Calculated properties

Q: What does PET-OMat-S (machine-learned potential) give for Hf<sub>2</sub>Ti<sub>2</sub>Al<sub>3</sub> [P6/mmm, no. 191]?
A: The E<sub>form</sub> is -0.3 eV/atom.

Task: estimate the r2SCAN result for Sr<sub>6</sub>Ir<sub>3</sub>ZnCd<sub>2</sub> [Cm, no. 8].
Answer: E<sub>form</sub> -0.2 eV/atom